DFT results

At the DFT (PBEsol) level, TiRu2RhAl2 in Cmmm (+2.4% uniaxial strain along [010], other dimensions held) shows a theoretical energy gap of 0.00 eV.